First-principles data

CHf (Fm-3m), manganese impurity atoms dissolved, rich limits set by the pure elements or spontaneous vacancies, ignoring other compounds by r2SCAN (remark: this method missed its lab check) → equilibrium activation energy Q for diffusion via C vacancies in the Hf-rich limit, measured from its lowest-energy site 4.86 eV, activation energy for C-vacancy-mediated diffusion at equilibrium under C-rich conditions, referenced to the most stable site 9.20 eV